{"compound": "the reaction CH3OH* → CH3O* + H* on Mo(110) precovered with 12.5 CO per nm²", "system": "1.12 nm² cell", "method": "harmonic transition-state theory on rev-vdW-DF2", "remark": "this method missed its lab check on clean surfaces' barriers; any barrier to entering the layer is left out", "common logarithm of the reaction probability per surface collision from the gas phase at 300 °C, layer blocking not included": -4.4}
{"compound": "reaction Co(iPr-amd)2* → Co(iPr-amd)* + iPr-amd* on Si-terminated CoSi2(111) precovered with 4.0 I per nm²", "system": "1.49 nm² cell, iPr-amd: N,N'-diisopropylacetamidinate", "method": "harmonic transition-state theory on optB88-vdW//rev-vdW-DF2", "remark": "the same calculation in rev-vdW-DF2 missed its lab check on clean surfaces' barriers; a lower path may have been missed; any barrier to entering the layer is left out; may be too fast, as any rise to the separated fragments isn't counted", "common logarithm of the reaction probability per surface collision from the gas phase at 300 °C, layer blocking not included": -6.5}
{"compound": "the reaction HCOOH* → CHOH* + O* on Ir(211) precovered with 1.6 hfac per nm²", "system": "1.82 nm² cell, hfac: hexafluoroacetylacetonate", "method": "harmonic transition-state theory on RPBE//rev-vdW-DF2", "remark": "any barrier to entering the layer is left out", "common logarithm of the reaction probability per surface collision from the gas phase at 300 °C, layer blocking not included": -8.0}
{"compound": "reaction Ru(C6H6)(tmm)* → Ru(C6H6)* + tmm* on Ru(0001) precovered with 10.1 H per nm²", "system": "1.59 nm² cell, tmm: trimethylenemethane", "method": "harmonic transition-state theory on optB88-vdW//rev-vdW-DF2", "remark": "the same calculation in rev-vdW-DF2 missed its lab check on clean surfaces' barriers; the barrier may be too high, as the path starts above the reactants' lowest state; the search may have missed a lower arrangement of the layer; the path may rise further; any barrier to entering the layer is left out; only an estimate, as no saddle converged; may be too fast, as any rise to the separated fragments isn't counted", "common logarithm of the reaction probability per surface collision from the gas phase at 300 °C, layer blocking not included": 0.0}
{"compound": "the reaction Al(N(CH3)2)3* → Al(N(CH3)2)2* + N(CH3)2* on Al/Ni-terminated NiAl(110) precovered with 3.0 (EtCp) per nm²", "system": "1.64 nm² cell", "method": "harmonic transition-state theory on optB88-vdW//rev-vdW-DF2", "remark": "the same calculation in rev-vdW-DF2 missed its lab check on clean surfaces' barriers; the layer rearranges into a higher form than its reference, and a lower one may exist; may be too fast, as any rise to the separated fragments isn't counted", "common logarithm of the reaction probability per surface collision from the gas phase at 300 °C, layer blocking not included": -17.7}
{"compound": "CH₃OH* → CH₂OH* + H* on Rh(111) precovered with 11.9 O/nm²", "system": "supercell area of 1.01 nm²", "method": "harmonic transition-state theory on optB88-vdW//rev-vdW-DF2", "remark": "the same calculation in rev-vdW-DF2 missed its lab check on clean surfaces' barriers; the barrier may be too high, as the path starts above the reactants' lowest state; any barrier to entering the layer is left out", "common logarithm of the reaction probability per surface collision from the gas phase at 300 °C, layer blocking not included": -5.7}
{"compound": "the reaction Al(N(CH3)2)2(Cp)* → Al(N(CH3)2)(Cp)* + N(CH3)2* on Al/Ru-terminated RuAl(110)", "method": "harmonic transition-state theory on rev-vdW-DF2", "remark": "this method missed its lab check on barriers", "log10 of the reaction probability per gas-surface collision at 300 °C": 0.0}
{"compound": "dissociation of adsorbed Si₃H₈ into adsorbed SiH₃SiHSiH₃ and H on the F-covered, Si-terminated Mo₃Si(110) surface (14.8 F nm⁻²)", "system": "supercell area of 1.35 nm²", "method": "harmonic transition-state theory on optB88-vdW//rev-vdW-DF2", "remark": "the same calculation in rev-vdW-DF2 missed its lab check on clean surfaces' barriers; the surface itself rearranges; counts from the reactant's rearranged layer; may include a further rebuilding of the surface", "common logarithm of the reaction probability per surface collision from the gas phase at 300 °C, layer blocking not included": -12.8}